formula & symmetry & functional & remark & energy of mixing ΔE$_{mix}$ (reference states: InP and BP, both in space group F$\bar{4}$3m) [meV/atom] \\
\hline
In$_{3}$BP$_{4}$ & P$\bar{4}$3m, no. 215 & LDA & doubtful: it includes the strain energy of another functional's geometry & 201.7 \\